First-principles data

Formula, Space group, System, Theory, Remark, Result
Fe8Sn, "I4/mmm, #139", "(001) face, 5.3 Å film", PBEsol, -, density of states within about 0.2 eV of the Fermi energy 1.079 states/eV per atom; degree of spin polarisation around EF -53.03 %; highest spin moment of any atom 2.765 Bohr magnetons
Zr3MoHf2Ta2C4N4, "C2/m, #12", -, r²SCAN, doubtful: the cell and its end members may not have kept one structure, Zr2HfTaC2N2–Mo2HfTaC2N2 mixing energy (C2/m endmembers as reference) -26.89 meV/atom